First-principles data

With r2SCAN+rVV10, we obtain for initially bare MgO(100) with 0.7 O per 100 Å² replaced by S (lateral cell area of 1.41 nm²) (remark: from a provisional projection) a S-Mg ICOHP (avg.), added S attached to 4 Mg of -1.58 eV and an ICOBI_avg (S–Mg) for added S with 4 S–Mg bonds of 0.22.